Crystal & Case & Theory & Ground-state q_Bader(B) [e] & Defect-induced change in the Bader charge on boron [e] \\
\hline
zinc-blende BN & C_N-C_N complex, charge 0, atom: B with 2 N at 1.51 Å and 2 C at 1.63 Å, 1.6 Å from the defect & r²SCAN & 1.98 & -0.21 \\